Calculated properties

When an O atom (bonded to 1 Ga and 2 Zn at 1.87 to 1.92 Å) in a-InGaZnO4 obtained at a quenching rate of 270 K ps⁻¹ (quenched structure 8, no defects) is calculated with r2SCAN (remark: such values missed their lab check; a learned potential made the glass), the ¹⁷O quadrupolar coupling constant C_Q is 3.32 MHz and the EFG tensor asymmetry is 0.15.
We ran r2SCAN on an O atom (bonded to 3 In; 3.98 Å from the defect) at an O vacancy (charge +2; the missing O was bonded to 1 In, 1 Ga and 2 Zn; nearest metals Zn at 2.3 Å, Zn at 2.3 Å, Ga at 2.9 Å, Ga at 3.2 Å and In at 3.7 Å) in amorphous 4:2:3 indium-gallium-zinc oxide (remark: such values missed their lab check; a learned potential made the glass; includes a lasting rearrangement of the glass) and found that its ¹⁷O quadrupolar coupling constant C_Q is 5.91 MHz and its EFG tensor asymmetry is 0.16.